First-principles data

Al5PAs3Sb(11-20) in #160, d_slab = 6.1 Å / HSE06 / calculated band gap: 0.77 eV